rev-vdW-DF2//r2SCAN+rVV10 gives AlHMe2 adsorbed on bare monoclinic HfO2(-111) (coverage 0.76 per nm², intact) (remark: not checked against measurements; counts from the monomer, though the vapour can be largely dimers) an Ead (negative values indicate attraction to the surface) of -2.41 eV.

RPBE-D3//r2SCAN+rVV10 predicts that CO2 adsorbed on GaN(0001), with NH2 on three in four of the top Ga atoms and NH3 on the rest (coverage 0.95 per nm², intact) (remark: not checked against measurements; the slab has an unscreened polarization field; at best metastable, as a reacted form is lower in r2SCAN+rVV10) has an Ead (negative values indicate attraction to the surface) of -0.20 eV.

r2SCAN+rVV10//rev-vdW-DF2 predicts that Al(C2H5)3 adsorbed on Al-terminated γ-TiAl(110) precovered with 17.5 Al per nm² (simulation cell of 1.37 nm² in the surface plane) (remark: the same calculation in rev-vdW-DF2 missed its lab check on clean surfaces; the slab's lower magnetic state isn't used) has an adsorption energy, with more negative values meaning stronger binding of -1.19 eV.

ωB97M-V//r2SCAN+rVV10 gives Hf(NMe2)4 adsorbed on bare tetragonal SrTiO3(001), TiO2-ended (coverage 0.83 per nm², intact) (remark: not checked against measurements; partly dissociated, with a bond stretched by over 18%; the real surface's reconstruction is left out; at best metastable, as a reacted form is lower in r2SCAN+rVV10; a bond of the surface opens) an Ead (negative values indicate attraction to the surface) of -4.88 eV.

rev-vdW-DF2 gives N2O(ads) on CH2CHCH2-precovered Rh(111) with a CH2CHCH2 areal density of 3.0 × 10^14 cm⁻² (simulation cell of 1.01 nm² in the surface plane) (remark: this method missed its lab check on clean surfaces) an adsorption energy, with more negative values meaning stronger binding of -0.74 eV and an adsorption energy relative to that on the clean surface (positive = destabilized) of -0.14 eV.

r2SCAN+rVV10//rev-vdW-DF2 predicts that Ir(hfac)(CO)2 adsorbed on Ir(211) precovered with 7.7 NH per nm² (1.82 nm² cell, hfac: hexafluoroacetylacetonate) (remark: the same calculation in rev-vdW-DF2 missed its lab check on clean surfaces; an adsorbed state may be short-lived; it may split as it lands) has an adsorption energy, with more negative values meaning stronger binding of -2.16 eV.

optB88-vdW//rev-vdW-DF2 predicts that CH3CH2I adsorbed on Mo(110) precovered with 3.6 PF3 per nm² (1.12 nm² cell) (remark: the same calculation in rev-vdW-DF2 missed its lab check on clean surfaces) has an adsorption energy, with more negative values meaning stronger binding of -1.83 eV and an adsorption energy relative to that on the clean surface (positive = destabilized) of -0.42 eV.

HSE06-D3//r2SCAN+rVV10 predicts that Cl2 adsorbed on bare GaAs(110) (coverage 0.74 per nm², intact) (remark: the same calculation in r2SCAN+rVV10 missed its lab check; at best metastable, as a reacted form is lower in r2SCAN+rVV10) has an Ead (negative values indicate attraction to the surface) of -0.52 eV.

ωB97M-V//r2SCAN+rVV10 predicts that GaCl3 on Si(111) whose top Si atoms each carry one H (adsorbed as the whole molecule, 0.87 per square nanometre) (remark: not checked against measurements; counts from the monomer, though the vapour can be largely dimers) has an Ead (negative values indicate attraction to the surface) of -0.54 eV.

rev-vdW-DF2 gives Si2Cl6 on the N(CH3)2-modified NbSi2(10-12) slab (silicon termination, initial N(CH3)2 surface density 3.3 per nm²) (simulation cell of 1.53 nm² in the surface plane) (remark: this method missed its lab check on clean surfaces; an adsorbed state may be short-lived) an adsorption energy, with more negative values meaning stronger binding of -0.60 eV and an adsorption energy relative to that on the clean surface (positive = destabilized) of -0.08 eV.

HSE06-D3//r2SCAN+rVV10 gives Ge(100)-(2×1) with one OH and one H on each dimer (OH all on the same side of the row) and adsorbed ClF3 (adsorbed as the whole molecule, 0.78 per square nanometre) (remark: not checked against measurements; at best metastable, as a reacted form is lower in r2SCAN+rVV10) an Ead (negative values indicate attraction to the surface) of -0.61 eV.

RPBE//rev-vdW-DF2 gives CH2CHCCH on the Si/Ti-terminated C54 TiSi2(131) surface (a < b < c setting) (remark: the same calculation in rev-vdW-DF2 missed its lab check) an adsorption energy, with more negative values meaning stronger binding of -2.25 eV and a formation energy referenced to gas-phase CH4 and H2 of 4.87 eV.